Simulation summary

We ran r²SCAN on CuPt-ordered Ga2AsP (R3m) and found that its Raman efficiency of the most intense line above 50 cm⁻¹ is 696.4 10⁻⁹ per cm and steradian, its total Raman scattering efficiency above 50 cm⁻¹ (excluding LO modes) is 2014.7 10⁻⁹ per cm and steradian, its area of the most intense Raman band as a percentage of the total spectral area is 35 % and its ω<sub>max</sub>(Γ) without LO-TO splitting is 356 1/cm.